1. Ga₄In₃N₂As₅ in No. 160: GGA-PBEsol ΔHf -0.06 eV/atom